Computed values

When monoclinic Cr2Ni3Pt4 (space group C2/m) is calculated with DFT (r2SCAN), the Bader volume averaged over Cr sites is 9.5 Å^3, the Bader volume averaged over Ni sites is 10.7 Å^3 and the Bader volume averaged over Pt sites is 17.1 Å^3. We ran r2SCAN+rVV10 on Cs3Sr2Br4Cl3 (space group Imm2) and found that its Bader volume averaged over Cs sites is 42.5 Å^3, its Bader volume averaged over Sr sites is 18.0 Å^3, its Bader volume averaged over Br sites is 46.4 Å^3 and its Bader volume averaged over Cl sites is 37.4 Å^3. When cubic PbNpF6 (space group Fm-3m) is calculated with r2SCAN+U, the Bader volume averaged over Pb sites is 22.8 Å^3, the Bader volume averaged over Np sites is 17.1 Å^3 and the Bader volume averaged over F sites is 18.2 Å^3. We ran DFT (r2SCAN) on orthorhombic Cu2SiS3 (space group Cmc21) and found that its Bader volume averaged over Cu sites is 13.4 Å^3, its Bader volume averaged over Si sites is 6.4 Å^3 and its Bader volume averaged over S sites is 23.8 Å^3. We ran DFT (r2SCAN) on orthorhombic Sc2Ni3Pt3 (space group Pmmm) and found that its Bader volume averaged over Sc sites is 9.2 Å^3, its Bader volume averaged over Ni sites is 12.5 Å^3 and its Bader volume averaged over Pt sites is 19.2 Å^3. When monoclinic Ba8RhAu2Sb (space group P2/m) is calculated with DFT (r2SCAN), the Bader volume averaged over Ba sites is 44.5 Å^3, the Bader volume averaged over Rh sites is 47.8 Å^3, the Bader volume averaged over Au sites is 59.0 Å^3 and the Bader volume averaged over Sb sites is 66.4 Å^3. We ran DFT (r2SCAN) on hexagonal Ca2PtZn3 (space group P63/mmc) and found that its Bader volume averaged over Ca sites is 13.9 Å^3, its Bader volume averaged over Pt sites is 28.0 Å^3 and its Bader volume averaged over Zn sites is 19.1 Å^3. When tetragonal Na2GaBS4 (space group I-4) is calculated with DFT (r2SCAN), the Bader volume averaged over Na sites is 9.8 Å^3, the Bader volume averaged over Ga sites is 12.6 Å^3, the Bader volume averaged over B sites is 3.9 Å^3 and the Bader volume averaged over S sites is 30.3 Å^3. We ran DFT (r2SCAN) on monoclinic Hf8C3N4 (space group C2/m) and found that its Bader volume averaged over Hf sites is 12.6 Å^3, its Bader volume averaged over C sites is 13.9 Å^3 and its Bader volume averaged over N sites is 12.2 Å^3. When tetragonal Cs2KAg2F7 (space group I4/mmm) is calculated with DFT (r2SCAN), the Bader volume averaged over Cs sites is 34.2 Å^3, the Bader volume averaged over K sites is 20.0 Å^3, the Bader volume averaged over Ag sites is 14.2 Å^3 and the Bader volume averaged over F sites is 15.0 Å^3. We ran DFT (r2SCAN) on orthorhombic TiNbRu (space group Cmcm) and found that its Bader volume averaged over Ti sites is 9.9 Å^3, its Bader volume averaged over Nb sites is 16.2 Å^3 and its Bader volume averaged over Ru sites is 20.9 Å^3. When cubic K2CdNiF6 (space group Fm-3m) is calculated with r2SCAN+U, the Bader volume averaged over K sites is 19.2 Å^3, the Bader volume averaged over Cd sites is 13.4 Å^3, the Bader volume averaged over Ni sites is 8.5 Å^3 and the Bader volume averaged over F sites is 14.5 Å^3. We ran DFT (r2SCAN) on Mg2Co3Sb (space group R-3m) and found that its Bader volume averaged over Mg sites is 6.0 Å^3, its Bader volume averaged over Co sites is 18.0 Å^3 and its Bader volume averaged over Sb sites is 26.1 Å^3. We ran DFT (r2SCAN) on tetragonal TaBe12 (space group I4/mmm) and found that its Bader volume averaged over Ta sites is 16.2 Å^3 and its Bader volume averaged over Be sites is 4.4 Å^3. We ran r2SCAN+rVV10 on monoclinic K3Ba2PaSe6 (space group C2/m) and found that its Bader volume averaged over K sites is 22.7 Å^3, its Bader volume averaged over Ba sites is 28.2 Å^3, its Bader volume averaged over Pa sites is 20.4 Å^3 and its Bader volume averaged over Se sites is 42.7 Å^3. When triclinic C18H16F4N2 (space group P-1) is calculated with r2SCAN+rVV10, the Bader volume averaged over C sites is 9.5 Å^3, the Bader volume averaged over H sites is 6.5 Å^3, the Bader volume averaged over N sites is 15.3 Å^3 and the Bader volume averaged over F sites is 15.4 Å^3.